Computed values

| formula | space group | functional | bulk modulus [GPa] |
|---|---|---|---|
| In4SnP4F24Cl2 | #5 | r2SCAN+rVV10 | 14 |